Simulation summary

Q: What does DFT (LDA) give for CuGePS (R3m) (+3.38% shear strain between [1-100] and [11-20])?
A: The near-Fermi-level density of states (DOS, window half-width ≈ 0.2 eV) is 0.088 states/eV per atom.